{"formula": "TeSe2", "sg": "R-3m", "xc": "HSE06 hybrid DFT", "calculated minimum direct band gap [eV]": 0.43, "calculated band gap in the presence of spin-orbit coupling [eV]": 0.25, "calculated Eg^dir (with SOC) [eV]": 0.25}
{"formula": "C11H18N6", "sg": "P-1, #2", "xc": "r2SCAN+rVV10", "calculated minimum direct band gap [eV]": 4.89}
{"formula": "Rb2DyHoTe4", "sg": "P2/m, #10", "xc": "r2SCAN+rVV10", "remark": "4f levels left out", "calculated minimum direct band gap [eV]": 1.58}
{"formula": "Ca2Fe3O8", "sg": "P-1, #2", "xc": "HSE06 hybrid DFT", "calculated minimum direct band gap [eV]": 2.34}